Simulation summary

According to DFT-r2SCAN, Mg4CoSn (Immm) has a Vzz(Co) of 2.96 ×10²¹ V/m², an electric field gradient asymmetry η at the cobalt nucleus of 0.71, a magnitude of the Co quadrupole coupling constant of 30.0 MHz, a highest zero-field quadrupole resonance frequency of the Co nuclei of 6.09 MHz, a Vzz(Sn) of -5.66 ×10²¹ V/m² and an electric field gradient asymmetry η at the tin nucleus of 0.17.

At the DFT-r2SCAN level, Rh2Cu2Zn3 (#166) shows a Vzz(Rh) of -3.30 ×10²¹ V/m², an electric field gradient asymmetry η at the rhodium nucleus of 0.00, a Vzz(Cu) of -1.55 ×10²¹ V/m², an electric field gradient asymmetry η at the copper nucleus of 0.00, a magnitude of the Cu quadrupole coupling constant of 8.23 MHz and a highest zero-field quadrupole resonance frequency of the Cu nuclei of 4.11 MHz.

At the DFT-r2SCAN level, ScNi4In (#216) shows a Vzz(Sc) of 0.00 ×10²¹ V/m², a Vzz(Ni) of -3.84 ×10²¹ V/m², an electric field gradient asymmetry η at the nickel nucleus of 0.00, a magnitude of the Ni quadrupole coupling constant of 15.0 MHz, a highest zero-field quadrupole resonance frequency of the Ni nuclei of 7.52 MHz and a Vzz(In) of 0.00 ×10²¹ V/m².

According to DFT-r2SCAN, VRh4Al5 (#123) has a Vzz(V) of 5.26 ×10²¹ V/m², an electric field gradient asymmetry η at the vanadium nucleus of 0.00, a magnitude of the V quadrupole coupling constant of 6.61 MHz and a highest zero-field quadrupole resonance frequency of the V nuclei of 1.42 MHz.